DFT results

Within LDA, HgGeS in P3m1 ((0001) in-plane biaxial strain of -1.2%) (remark: doubtful: it relaxed to a cell whose proportions differ from the given one's by over 8%; without LO-TO splitting) is found to have a highest Γ-point phonon frequency of 369 cm^-1.
LuAt$_{3}$ in Cmcm (cell parameters taken from LaAt$_{3}$) was studied in rVV10 (remark: without LO-TO splitting), where its highest Γ-point phonon frequency equals 109 cm^-1.
Within rVV10, titanium monoselenide (TiSe) in P$\bar{6}$m2 (remark: without LO-TO splitting) is found to have a highest Γ-point phonon frequency of 268 cm^-1.
Within PBEsol, SnPbGe$_{4}$S$_{2}$Te$_{4}$ in Cm ((001) in-plane biaxial strain of -1.5%) (remark: without LO-TO splitting) is found to have a highest Γ-point phonon frequency of 208 cm^-1.
Sc$_{2}$NiAs in Amm2 ((001) in-plane biaxial strain of -3%) was studied in r2SCAN (remark: without LO-TO splitting), where its highest Γ-point phonon frequency equals 288 cm^-1.
Within PBEsol, CaRu$_{2}$O$_{6}$ in P$\bar{3}$1m (remark: without LO-TO splitting) is found to have a highest Γ-point phonon frequency of 634 cm^-1.
HfAgCu in P4/nmm was studied in PBEsol (remark: without LO-TO splitting), where its highest Γ-point phonon frequency equals 192 cm^-1.
Within PET-OMat-S (machine-learned potential), GaAl2As3 in C2221 (remark: without LO-TO splitting) is found to have a highest Γ-point phonon frequency of 370 cm^-1.